Relaxed structures from a DFT study of the recoil ejection of MoS from the surface of initially bare Mo(110), then modified (added S: 7.2 per nm²); 1 Mo-S and 3 S-Mo bonds to the surface and whose Mo lies 1.72 Å below the highest atom

They can include metastable forms, forms that only their symmetry keeps from distorting, and reference structures, such as a clean host or a free molecule. Many lattices were held, and may come from another functional. Learned potentials proposed many of the starting structures, and made any amorphous part.

A slab (60 Mo and 6 S atoms), relaxed in r2SCAN with the first 24 atoms held:
66
Lattice="10.4275 0 0 -3.7918 8.0437 0 0 0 24.6" pbc="T T F"
Mo 1.422 0.67 2
Mo 6.636 0.67 2
Mo -0.948 2.011 2
Mo 4.266 2.011 2
Mo 1.896 3.352 2
Mo 7.11 3.352 2
Mo -0.474 4.692 2
Mo 4.74 4.692 2
Mo -2.844 6.033 2
Mo 2.37 6.033 2
Mo 0 7.373 2
Mo 5.214 7.373 2
Mo 0 0 4.223
Mo 5.214 0 4.223
Mo 2.844 1.341 4.223
Mo 8.058 1.341 4.223
Mo 0.474 2.681 4.223
Mo 5.688 2.681 4.223
Mo -1.896 4.022 4.223
Mo 3.318 4.022 4.223
Mo 0.948 5.363 4.223
Mo 6.162 5.363 4.223
Mo -1.422 6.703 4.223
Mo 3.792 6.703 4.223
Mo 1.427 0.661 6.422
Mo 4.266 2.016 6.424
Mo 7.107 3.356 6.43
Mo -0.469 4.683 6.422
Mo 2.37 6.038 6.424
Mo 5.211 7.378 6.43
Mo 6.635 0.667 6.485
Mo -0.949 2.012 6.478
Mo 1.897 3.354 6.48
Mo 4.739 4.689 6.485
Mo -2.845 6.034 6.478
Mo 0.001 7.376 6.48
Mo 5.207 0.008 8.621
Mo 8.055 1.352 8.625
Mo 0.485 2.653 8.61
Mo 3.311 4.03 8.623
Mo 6.158 5.373 8.625
Mo -1.412 6.675 8.61
Mo 2.848 1.341 8.727
Mo 5.694 2.68 8.739
Mo 8.531 4.018 8.724
Mo 0.952 5.363 8.727
Mo 3.798 6.702 8.739
Mo 6.635 8.04 8.724
Mo 1.427 0.654 10.873
Mo 6.634 0.663 10.874
Mo -0.938 2.004 10.86
Mo 4.268 2.009 10.9
Mo 1.902 3.341 10.866
Mo 7.109 3.353 10.896
Mo -0.469 4.674 10.873
Mo 4.737 4.684 10.876
Mo -2.834 6.025 10.86
Mo 2.371 6.034 10.9
Mo 0.004 7.362 10.864
Mo 5.213 7.375 10.895
S 5.023 0.355 12.618
S 7.902 1.721 12.611
S 0.694 2.211 12.608
S 3.121 4.389 12.62
S 6.005 5.744 12.611
S -1.203 6.232 12.608
